Computed values

| formula | case | method | remark | solution energy E_sol at the lowest-energy site (gas-phase reference, negative = bound, median over 5 simulation cells) [eV] | incorporation energy with zero-point correction at the most stable site (from the free gas, negative if exothermic, median over 5 cells) [eV] |
|---|---|---|---|---|---|
| a-GeO₂ | one He atom | r2SCAN+rVV10 | not checked against measurements; a learned potential made the glass | -0.04 | -0.02 |